First-principles data

According to ωB97M-V//ωB97X-D3(BJ), gaseous Mg(iPr-amd)2 (name: bis(N,N'-diisopropylacetamidinato)magnesium) has a change in cation energy upon geometry optimization from the neutral structure of -0.23 eV.

At the one-shot HSE06 on r²SCAN+rVV10 orbitals and geometries level, a free-standing (001) film of 2 cation layers cut from polar orthorhombic (Pca21) Hf0.5Zr0.5O2 (polar axis c, Hf and Zr in alternate planes, 1×2 cell, with 1 × (O²⁻ added on the positive face and O²⁻ taken off on the negative face) per 53 Å² cell, faces named by its polarization as cut) (remark: not checked against measurements) shows a bulk energy difference ΔE, parent phase minus monoclinic (P21/c) phase of 66.7 meV per cation.

At the HISS level, substitutional N on the O site in amorphous In-Zn-O (In:Zn = 2:1) (n-type limit (EF at the CBM), chemical potentials set by ½N2 and ½O2, original first shell of the O site: Zn at 1.98 Å, In at 2.12, 2.12 and 2.59 Å) (remark: a learned potential made the glass; not checked against measurements, and a related check on crystals missed; a single hole may be bound too weakly; one site in one model) shows a formation energy at charge 0 of 4.96 eV.

According to LAK on r²SCAN geometries, a Ga atom (bonded to 4 O at 1.82 to 1.86 Å) in low-density amorphous structure of InGaZnO4 at 5.53 grams per cubic centimetre (non-defective cell, melt-quench realization 6) (remark: such values missed their lab check; a learned potential made the glass) has a quadrupole interaction constant C_Q of the ⁷¹Ga nucleus of 11.2 MHz.

At the r²SCAN ΔSCF on HSE06 geometries level, an O atom (bonded to 3 Al at 1.70 to 1.88 Å; 5.0 Å from the defect's centre; 5.1 Å into the amorphous Al2O3 from the interface at the Ga face (0001) of GaN) at an O vacancy (charge 0; 3.6 Å into the amorphous Al2O3 from the interface at the Ga face (0001) of GaN) in a stack of Al2O3 layer on the (0001) surface of GaN (remark: atoms' shifts narrowly missed their lab check; one small model of the interface; the glass has partly ordered) shows a ΔEB(O 1s) referenced to the average line position inside the a-Al2O3 layer without the defect of -0.79 eV.

According to ωB97X-D3(BJ), gaseous SnMe3F (name: fluorotrimethyltin) has a center-to-ligand Sn-C separation of 2.120 Å, a Sn-F internuclear distance of 1.945 Å, a smallest carbon–tin–carbon angle of 114 °, a largest carbon–tin–carbon bond angle of 115 ° and a bond angle ∠(C–Sn–F) of 104 °.

At the HSE06 on r²SCAN geometries level, an In atom (with a share of the trapped electrons; neighbours O at 2.07, 2.22, 2.23 and 2.34 Å; H at 1.70 Å; nearest metal Ga at 2.88 Å; 1.7 Å from the defect) at an O vacancy holding one H (charge -1; as H on metal; the missing O was bonded to 4 In; nearest metals Ga at 1.6 Å, In at 2.2 Å, In at 2.3 Å, In at 2.6 Å and In at 3.7 Å) in a-InGaO (In:Ga = 3:1) (remark: such values missed their lab check, which had only other elements; a learned potential made the glass; it may ionize in a larger cell; metals trap two of the electrons, and in HSE06 such forms are almost never as stable as charge +1) shows a ¹¹⁵In C_Q of -524 MHz and an asymmetry ηQ of the quadrupole coupling tensor of 0.45.

According to r²SCAN+rVV10, a shorted parallel-plate capacitor made of (0001)-oriented WZ Al0.67Sc0.33N and (111)-oriented, nitrogen-terminated NbN electrodes (abrupt-interface single-domain slab with 8 cation planes, minority cations forming ordered zigzag chains, film lattice imposed in plane on NaCl-structure NbN, polarization directed toward higher plane numbers) (remark: not checked against measurements; the electrode is strained by up to 5.0%; an electrode reconstructed) has an average cation Bader charge in cation layer 1 of 2.23 e, an average cation Bader charge in cation layer 2 of 2.23 e, an average cation Bader charge in cation layer 3 of 2.23 e, an average cation Bader charge in cation layer 4 of 2.23 e, an average cation Bader charge in cation layer 5 of 2.23 e and an average cation Bader charge in cation layer 6 of 2.23 e.

At the rev-vdW-DF2//r²SCAN+rVV10 level, the etch step *MoOF + *F → MoOF2(g) (the Mo is an adatom, and takes F from the terrace) on Mo(110) with 8.0 F per nm² on its terrace (1.12 nm² cell) (remark: not checked against measurements; a lower path may exist; other bonds change too) shows a barrier height of 0.93 eV and an Ea,rev (from the adsorbed products) of 0.44 eV.

According to r²SCAN ΔSCF on r²SCAN+rVV10 geometries, an Al atom (bonded to O and 2 C, and to O of the surface) of intact adsorbed AlMe2(OiPr) on CH3-terminated amorphous SiO2 (4.1 Si-CH3 nm⁻²) (θ = 0.69 nm⁻²) (remark: its lab check passed, but had no case like this; one small patch, and a learned potential made the glass; its calibration, in a metal, may not carry over) has an Al 2p3/2 binding energy (referenced to the vacuum level of the adsorbate-free surface, calibrated to one measured line) of 78.54 eV.

At the r²SCAN+rVV10 on rescaled r²SCAN geometries level, H_i in tantalum monocarbide (Fm-3m, #225) (most stable position, H coordination: 1 C, H source: H2(g)) (remark: not checked against measurements) shows a solution energy E_sol excluding zero-point energy of 2.14 eV and an energy of dissolution (r2SCAN ZPVE included) of 2.30 eV.

At the r²SCAN-D4//PBE0-D3(BJ) level, gaseous NbCl3 shows a triplet → BS singlet spin-state energy ΔE of 16.5 kJ mol⁻¹.

According to r2SCAN, the 98 O atoms in amorphous In-Ga-Zn-O (In:Ga:Zn = 2:2:1) (non-defective cell, melt-quench realization 4) (remark: not checked against measurements; a learned potential made the glass) has an initial-state O 1s BE shift vs. the overall O mean, averaged over the 7 atoms with 2 Ga and 1 Zn nearest neighbors of 0.10 eV, a mean initial-state ΔEB(O 1s) for the 3 sites with O–Ga coordination number 3 (zero at the mean of all O sites) of -0.18 eV, an initial-state O 1s BE shift vs. the overall O mean, averaged over the 19 atoms with 2 In and 1 Ga nearest neighbors of -0.11 eV, an initial-state O 1s BE shift vs. the overall O mean, averaged over the 4 atoms with 2 In and 2 Ga nearest neighbors of 0.16 eV, an average O 1s binding energy of the 5 atoms bound to 2 In, 1 Ga and 1 Zn relative to that of all O atoms (initial-state approximation) of 0.16 eV and an initial-state O 1s BE shift vs. the overall O mean, averaged over the 3 atoms with 2 In and 1 Zn nearest neighbors of -0.40 eV.

At the r²SCAN+rVV10 level, lanthanum-doped wurtzite AlN (8.33% of cation sites) with dopants only in alternate basal planes (no external stress, supercell composition Al44La4N48) shows a calculated density of 3.761 g cm⁻³, an effective polar phonon frequency perpendicular to c of 587 1/cm and an effective polar phonon frequency for E ∥ c of 559 1/cm.

At the ωB97M(2) with measured sublimation enthalpies and rev-vdW-DF2's formation energy of the solid level, the reaction W(CO)6(g) + 4 SiH3Cl(g) → WSi2(s) + 2 SiCl2(g) + 6 CO(g) + 6 H2(g) (remark: the same calculation in ωB97M-V missed its lab check) shows a heat of reaction at 298 K (ΔH) of 5.00 eV.

According to optB86b-vdW, a parallel bilayer of WSi2N4 in AbBcBbA AbBcBbA stacking (sites lettered from the bottom, anions in capitals) (remark: not checked against measurements; sensitive to the choice of valence shells) has an energy relative to AbBcBbA BcCaCcB stacking of 58.87 meV per unit cell and a vertical distance between the nearest atomic planes of adjacent layers of 3.470 Å.

According to r²SCAN+rVV10, a free-standing (10-10) film of 6 cation layers cut from wurtzite (P63mc) ZnO (2×1 cell, with 1 × (O replaced by 2 Cl) on each face per 34 Å² cell) (remark: not checked against measurements) has a cation layer 1–2 spacing change vs. bulk (layer 1 at surface, avg. of both sides) of 1.3 %, a cation layer 2–3 spacing change vs. bulk (layer 1 at surface, avg. of both sides) of 0.1 % and a cation layer 3–4 spacing change vs. bulk (layer 1 at surface, avg. of both sides) of 0.1 %.

According to PBEsol + non-self-consistent spin-orbit coupling on rescaled r²SCAN geometries, a freestanding 1.78 nm thick membrane with (101) surface orientation, made of molybdenum disilicide (I4/mmm, #139) (18-atomic-layer slab, Si-terminated on both sides, unrelaxed spacing of 0.99 Å to the subsurface Mo layer) has a g(EF), electronic density of states per atom at the Fermi level of 0.309 states/(eV atom).

At the r2SCAN level, an O atom (bonded to 2 Ga and 1 Zn; 3.39 Å from the defect) at an O vacancy (charge +2; the missing O was bonded to 3 Ga; nearest metals Ga at 2.5 Å, Ga at 2.7 Å, Ga at 3.3 Å, Zn at 3.3 Å and Zn at 3.4 Å) in amorphous In-Ga-Zn-O (In:Ga:Zn = 1:2:1) (remark: not checked against measurements; a learned potential made the glass; includes a lasting rearrangement of the glass; without the cell's charged background, about 0.2 eV higher per unit of positive charge; with the core hole its sign may differ) shows an O 1s binding energy shift in the initial-state approximation, relative to the O mean in the pristine film of 0.55 eV and an O 1s binding energy shift without final-state effects, relative to the same atom in the absence of the defect of 0.06 eV.

According to rev-vdW-DF2//r²SCAN+rVV10, Mo(CO)6 adsorbed on a full inhibitor layer of benzotriazole (bound by benzotriazole → C6H5N3*; 2.0 per nm²) on pristine W(110) (1.48 nm² periodic slab model) (remark: not checked against measurements) has an adsorption energy for molecular (undissociated) adsorption, negative if favorable of -0.44 eV.

According to ωB97M-V//r²SCAN+rVV10, the reaction Ru(EtCp)2 → Ru(EtCp)* + EtCp* (Ru(EtCp)2 = bis(ethylcyclopentadienyl)ruthenium) on amorphous Ta2O5 with 4.7 OH/nm² (1.27 nm² periodic slab model) (remark: not checked against measurements; one patch of a glass that a learned potential made; the slab has a lower form) has an adsorbed-product state energy with respect to the isolated reactants of 1.19 eV.

According to a collision-limit estimate on CCSD(T)//PBE0-D3(BJ), the gas-phase reaction TiCl3(acac) → TiCl3 + acac (acac: acetylacetonato) (remark: not checked against measurements) has a log10 of an upper bound on the high-pressure rate constant in s⁻¹ at 200 °C of -21.2, a log10 of an upper bound on the high-pressure rate constant in s⁻¹ at 300 °C of -13.9 and a log10 of an upper bound on the high-pressure rate constant in s⁻¹ at 400 °C of -8.8.

At the ωB97M-V//ωB97X-D3(BJ) level, gaseous WO2F2 (name: difluorodioxotungsten) (remark: not checked against measurements) shows a vertical ionization potential of 12.23 eV, an adiabatic ionisation energy of 11.90 eV, a vertical first electron affinity of 0.69 eV, an adiabatic electron affinity (AEA) of 1.80 eV and a vertical detachment energy of the anion of 2.87 eV.

According to HSE06, interstitial F in amorphous In-Zn-O with an In/Zn atomic ratio of 1/1 (fluoride site in the -1 state, F bound to 2 In (2.14, 2.29 Å), EF at the CB edge, ref. ½F2) (remark: a learned potential made the glass; not checked against measurements; one site in one model) has a formation energy at charge -1 of -3.04 eV.

At the CCSD(T)//ωB97X-D3(BJ) level, the gas-phase oxidative addition PtCl2(CO)2 + N2H4 → Pt(NH2)2Cl2(CO)2 (remark: the same calculation in ωB97M-V missed its lab check on transition metals' reaction enthalpies) shows a ΔH_rxn at 298 K of 50.2 kJ mol⁻¹.

According to B2GP-PLYP-D3(BJ)//ωB97X-D3(BJ), the gas-phase dissociative ionization e⁻ + RuCpMe(CO) → RuMe(CO) + Cp⁺ + 2 e⁻ (remark: not checked against measurements) has a thermochemical threshold at 0 K of 12.21 eV.

At the r²SCAN-D4//ωB97X-D3(BJ) level, gaseous TiCl⁻ (triplet, anion of: titanium monochloride) (remark: the singlet is spin-contaminated, so the true gap is probably about twice this) shows a ΔE_elec(singlet − triplet) of 0.51 eV.

According to scalar-relativistic r²SCAN, the N–Au pair (neutral atoms, isolated) (best candidate found for the electronic ground state) has an energy of the highest occupied orbital at an internuclear distance of 1.1 Å of -4.96 eV, an energy of the highest occupied orbital at an internuclear distance of 1.2 Å of -5.23 eV, an energy of the highest occupied orbital at an internuclear distance of 1.3 Å of -5.56 eV, an energy of the highest occupied orbital at an internuclear distance of 1.4 Å of -5.88 eV, an energy of the highest occupied orbital at an internuclear distance of 1.5 Å of -6.18 eV and an energy of the highest occupied orbital at an internuclear distance of 1.6 Å of -6.45 eV.

According to r2SCAN, interfacial C in the Mo(110)/Ti-TiN(111) coincidence interface (Ti-terminated TiN) (one solute per 0.98 nm² of interface, lattice-matched at 14:13 surface cells with a 0.8° twist, mismatch strain of 0.2% and -2.7% taken up by TiN) (remark: not checked against measurements; an idealized interface, with no sites tried inside the TiN) has a segregation energy at the most stable site, relative to an interstitial site in bulk Mo (negative = favorable segregation) of -2.32 eV.

At the r2SCAN level, the 11 O atoms (those within 4 Å of the defect) at interstitial H (charge -1; as H on metal; nearest metals Zn at 1.6 Å, In at 1.9 Å, Zn at 2.7 Å, Zn at 2.8 Å and Zn at 2.8 Å) in a-InZnO (In:Zn = 1:2) (remark: not checked against measurements; a learned potential made the glass; the structure isn't a minimum in HSE06; usually not the lowest form at this charge; without the cell's charged background, about 0.2 eV higher per unit of positive charge) shows an average defect-induced change in the initial-state O 1s binding energy of the same atoms of 0.02 eV.

At the PBEsol level, vacancy-compensated antipolar Pbca-Hf0.5Zr0.5O2 (3.12 cation% Al, 3.12 cation% Y, 1.56% of O sites vacant) (relaxed lattice parameters and positions (zero stress), one Hf15Zr15AlYO63 SQS, no configurational averaging) (remark: not checked against measurements) shows a smallest pseudocubic lattice constant of 5.011 Å, an intermediate pseudocubic lattice constant of 5.067 Å and a longest pseudocubic lattice parameter of 5.225 Å.

At the LAK level, Al on Pt's site in a stack of monoclinic HfO2(010) between Pt(111) electrodes (interface 1, first electrode layer from the oxide, 1 oxygen and 9 platinum neighbours, N = 9.4×10¹³ cm⁻²) (remark: one site in one model; run without spin; only its sign was checked against measurements) shows a change in the barrier to electrons at the gate electrode (positive when the effective work function goes up) of -0.02 eV.